{"formula": "Y10Ga3Te3", "sg": "P-62m", "xc": "r2SCAN meta-GGA", "DOS(E_F) (with SOC) [per eV per atom]": 0.59}